Simulation summary

Compound	Case	Theory	Remark	Mean F-Hf ICOHP for added F bonded to 1 Hf [eV]	Mean F-Hf bond order (ICOBI) for added F bonded to 1 Hf
initially bare monoclinic HfO2(-111), after replacing 1.5 O per nm² by 2 F each	1.31 nm² cell	r2SCAN+rVV10	from a provisional projection	-5.21	0.56